Calculated properties

formula; space group; functional; result
Cu₁₅Zn; P4/mmm; r2SCAN; "mean Bader charge on copper atoms -0.02 e; mean Bader charge on zinc atoms 0.24 e"
Sr₂MgNi₄Sn₃; P4̄m2; r2SCAN; "mean Bader charge on strontium atoms 1.37 e; mean Bader charge on magnesium atoms 1.43 e; mean Bader charge on nickel atoms -0.78 e; mean Bader charge on tin atoms -0.34 e"
IrSe2; P-1; r2SCAN+rVV10; "mean Bader charge on iridium atoms 0.26 e; mean Bader charge on selenium atoms -0.13 e"
SrCuF₆; P1̄; r2SCAN; "mean Bader charge on strontium atoms 1.78 e; mean Bader charge on copper atoms 1.82 e; mean Bader charge on fluorine atoms -0.60 e"
La₆CoGa₃; P2₁/c; r2SCAN; "mean Bader charge on lanthanum atoms 1.01 e; mean Bader charge on cobalt atoms -1.54 e; mean Bader charge on gallium atoms -1.50 e"
ScTaO4; Pnc2; r2SCAN; "mean Bader charge on scandium atoms 2.15 e; mean Bader charge on tantalum atoms 3.03 e; mean Bader charge on oxygen atoms -1.30 e"
K2YCrSe4; P2/m; r2SCAN+rVV10; "mean Bader charge on potassium atoms 0.79 e; mean Bader charge on yttrium atoms 1.95 e; mean Bader charge on chromium atoms 1.31 e; mean Bader charge on selenium atoms -1.21 e"
K₃Os₂P₃; P2₁/m; r2SCAN; "mean Bader charge on potassium atoms 0.76 e; mean Bader charge on osmium atoms -0.13 e; mean Bader charge on phosphorus atoms -0.67 e"
Ti₂Se₃S; Pm; r2SCAN+rVV10; "mean Bader charge on titanium atoms 1.74 e; mean Bader charge on selenium atoms -0.83 e; mean Bader charge on sulfur atoms -0.98 e"
La₃Co; Cmcm; r2SCAN; "mean Bader charge on lanthanum atoms 0.53 e; mean Bader charge on cobalt atoms -1.60 e"
LaPd6In; P4/mmm; r2SCAN; "mean Bader charge on lanthanum atoms 1.46 e; mean Bader charge on palladium atoms -0.38 e; mean Bader charge on indium atoms 0.84 e"
Co₄NiAl₅; P4/mmm; r2SCAN; "mean Bader charge on cobalt atoms -2.04 e; mean Bader charge on nickel atoms -1.80 e; mean Bader charge on aluminum atoms 2.00 e"